Calculated properties

| Formula | Space group | System | Theory | Ionization energy [eV] |
|---|---|---|---|---|
| InGeTe3 | P-31m | (10-13) surface plane, top layer Te, then Te, half a layer of Ge, Te, In, Te and Te, from the bulk band edges | HSE06 hybrid DFT | 5.60 |
| Tl2Nb6VCl18 | R-3 | (01-12) surface, ending in Tl over Cl, from the bulk band edges | HSE06 hybrid DFT | 4.70 |
| RuGa3 | P42/mnm | (100) surface plane, top layer half a layer of Ga, then RuGa2, from the bulk band edges | HSE06 hybrid DFT | 4.84 |
| BaSe2 | C2/c | (20-1) surface, ending in Se over Ba, from the bulk band edges | HSE06 hybrid DFT | 4.50 |